Computed values

- CdHg3S4 (P-43m, cubic): LDA E_f -0.34 eV atom⁻¹